DFT results

Ti2N in #136, Rh impurity, rich limits from the elemental reference phases or the onset of spontaneous vacancy formation, neglecting secondary compound phases | DFT (r2SCAN) (remark: this method missed its lab check) | equilibrium E_a for Ti-vacancy-assisted diffusion from the ground-state site, Ti-rich 5.62 eV | activation energy for Ti-vacancy-mediated diffusion at equilibrium under N-rich conditions, referenced to the most stable site 3.42 eV